DFT results

RbInBr₃ (space group P3̄); r2SCAN+rVV10; occupied Br 4p band center relative to the valence band maximum: -1.49 eV
NbFe₂Pt (space group P4/mmm); DFT-r2SCAN; electronic density of states N(EF) with SO coupling: 0.50 per eV per atom; E_coh with spin-orbit coupling: 5.37 eV/atom